Simulation summary

crystal & space group & theory & elastic constant C$_{44}$ [GPa] & Voigt-Reuss-Hill Poisson ratio ν$_{VRH}$ & v$_{L}$ (polycrystal) [km s⁻¹] & aggregate shear-wave velocity V$_{S}$ [km s⁻¹] & elastic-constant Debye temperature T$_{D}$ [K] \\
\hline
SrPd2ZnAl & I-4m2 & PET-OMat-S (machine-learned potential) & 26.33 & 0.381 & 3.804 & 1.668 & 204.9 \\